Calculated properties

r2SCAN run on SrLaTe2 (P-3m1), wavelength: 633, thickness: 10 finished: variation of reflectance R with polarisation at 633 nm = 10 points